[DFT-PBEsol] wurtzite AlN containing 25 at.% scandium relative to total cations, (0001) film at -1% biaxial strain, one quasi-random Al36Sc12N48 cell, single domain (remark: not checked against measurements): piezoelectric constant d33,f of a clamped film (along its normal) = 8.10 pm/V